First-principles data

formula & symmetry & system & theory & remark & ²⁷Al isotropic hyperfine coupling constant [MHz] & axial hyperfine coupling constant b of ²⁷Al with A∥ = a + 2b [MHz] \\
\hline
θ-aluminum(III) oxide & - & vacant aluminum site, charge 0, spin 3/2, on the Al site with 4 O at a mean 1.77 Å, about C2 symmetry, nucleus: Al with 4 O at 1.75 to 1.79 Å, 3.4 Å from the atom with the most spin, mean of 2 alike & PBEsol on HSE06 geometries & the ground state is unsure; the isotropic part lacks core polarization & -4.50 & -0.24 \\
wurtzite aluminium nitride & P6$_{3}$mc & nitrogen self-interstitial, charge -2, spin 1/2, about Cs symmetry, nucleus: Al with 4 N at 1.77 to 1.90 Å, 3.1 Å from the atom with the most spin & HSE06 & this charge is never the stable one; the isotropic part lacks core polarization & -12.2 & 1.17 \\